{"compound": "Zr2Ta2AlC3", "space_group": "#156", "system": "neutral Al on the Ta site (site 4 of 4), 48-atom cell, from the pure elements", "method": "r2SCAN", "ΔE_f [eV]": 2.48}
{"compound": "YIn3", "space_group": "#12", "system": "neutral In on the Y site (site 2 of 2), 36-atom cell, In-rich", "method": "PET-OMAD-S (machine-learned potential)", "ΔE_f [eV]": 0.53}
{"compound": "CaAl2S2Se2", "space_group": "Cccm", "system": "neutral S vacancy, 56-atom cell, from the pure elements", "method": "PET-MAD-S 1.6 (machine-learned potential)", "ΔE_f [eV]": 3.93}
{"compound": "NaAuSe2", "space_group": "#14", "system": "neutral missing Au atom, 32-atom cell, from the pure elements", "method": "r2SCAN+D3(BJ)", "remark": "doubtful: it includes the strain energy of another functional's geometry", "ΔE_f [eV]": 2.08}
{"compound": "Ca2Pt7GaP3", "space_group": "#119", "system": "neutral missing Pt atom (site 3 of 4), 26-atom cell, from the pure elements", "method": "PBEsol", "ΔE_f [eV]": 1.26}
{"compound": "FeB-type YCu", "system": "neutral missing Cu atom, 32-atom cell, Cu-rich", "method": "HSE06", "remark": "doubtful: it includes the strain energy of another functional's geometry", "ΔE_f [eV]": 1.00}
{"compound": "Al3N2P", "space_group": "#8", "system": "neutral missing P atom (site 1 of 2), 36-atom cell, from the pure elements", "method": "PBEsol+D3", "remark": "doubtful: it includes the strain energy of another functional's geometry", "ΔE_f [eV]": 1.82}
{"compound": "Hf4Ru7Si6", "space_group": "#229", "system": "neutral missing Hf atom, 34-atom cell, from the pure elements", "method": "r2SCAN", "ΔE_f [eV]": 4.69}
{"compound": "TaWSe3Te", "space_group": "P3m1", "system": "neutral Te-on-W antisite (next to 6 Se), 36-atom cell, from the pure elements", "method": "rVV10", "remark": "doubtful: the cells may differ in a second way, such as a distortion that only some of them made, so their differences needn't come from the stated change", "ΔE_f [eV]": 3.33}
{"compound": "LiSr2RuO6", "space_group": "Fm-3m", "system": "neutral Ru vacancy, 40-atom cell, from the pure elements", "method": "OFR2", "remark": "doubtful: it includes the strain energy of another functional's geometry", "ΔE_f [eV]": 12.60}
{"compound": "W2MoN3", "space_group": "#1", "system": "neutral missing W atom (site 3 of 3), 36-atom cell, from the pure elements", "method": "HSE06", "remark": "doubtful: it includes the strain energy of another functional's geometry", "ΔE_f [eV]": -2.30}
{"compound": "Ge2Si5C5", "space_group": "#156", "system": "neutral Si self-interstitial, 48-atom cell, from the pure elements", "method": "r2SCAN+SOC", "remark": "doubtful: it includes the strain energy of another functional's geometry", "ΔE_f [eV]": 2.09}
{"compound": "La14AlSn", "space_group": "#123", "system": "neutral interstitial He, 32-atom cell, from the pure elements", "method": "r2SCAN+SOC", "remark": "doubtful: it includes the strain energy of another functional's geometry", "ΔE_f [eV]": 1.23}
{"compound": "V5GaB2", "space_group": "I4/mcm", "system": "neutral H interstitial, 32-atom cell, from the pure elements", "method": "HSE06", "remark": "doubtful: it includes the strain energy of another functional's geometry", "ΔE_f [eV]": -1.11}
{"compound": "Ga8Al3", "space_group": "#12", "system": "neutral Ga self-interstitial, 44-atom cell, Ga-rich", "method": "LDA", "remark": "doubtful: it includes the strain energy of another functional's geometry", "ΔE_f [eV]": 0.36}
{"compound": "Zr3AlO", "space_group": "#63", "system": "neutral missing Al atom, 30-atom cell, from the pure elements", "method": "HSE06", "remark": "doubtful: it includes the strain energy of another functional's geometry", "ΔE_f [eV]": 2.97}
{"compound": "Cu4MnSe4", "space_group": "#121", "system": "neutral missing Mn atom, 36-atom cell, from the pure elements", "method": "PBEsol", "ΔE_f [eV]": 1.05}
{"compound": "YZnGa2", "space_group": "#123", "system": "neutral Zn on the Ga site, 32-atom cell, from the pure elements", "method": "HSE06", "remark": "doubtful: it includes the strain energy of another functional's geometry", "ΔE_f [eV]": 0.44}
{"compound": "Ta2Mo2Se7Te", "space_group": "#6", "system": "neutral Mo on the Ta site (next to 4 Se and 2 Te), 24-atom cell, from the pure elements", "method": "SG4", "remark": "doubtful: it includes the strain energy of another functional's geometry", "ΔE_f [eV]": 0.23}
{"compound": "HfTa2NbN4", "space_group": "P3m1", "system": "neutral Ta vacancy (site 2 of 2), 32-atom cell, from the pure elements", "method": "vdW-DF-cx", "remark": "doubtful: it includes the strain energy of another functional's geometry", "ΔE_f [eV]": 2.68}
{"compound": "HfIrGe", "space_group": "#186", "system": "neutral missing Ir atom, 36-atom cell, from the pure elements", "method": "r2SCAN+SOC", "remark": "doubtful: it includes the strain energy of another functional's geometry", "ΔE_f [eV]": 1.86}
{"compound": "Ag4Zn3", "space_group": "#65", "system": "neutral missing Ag atom (15-fold site), 28-atom cell, Zn-rich", "method": "PET-MAD-S 1.6 (machine-learned potential)", "ΔE_f [eV]": 0.88}
{"compound": "VTiTaO6", "space_group": "#102", "system": "neutral Ti on the vanadium site, 36-atom cell, from the pure elements", "method": "HSE06", "remark": "doubtful: it includes the strain energy of another functional's geometry", "ΔE_f [eV]": -0.48}
{"compound": "AcScO3", "space_group": "Imma", "system": "neutral Ac-on-Sc antisite, 30-atom cell, from the pure elements", "method": "MACE-MPA-0 (machine-learned potential)", "ΔE_f [eV]": 3.91}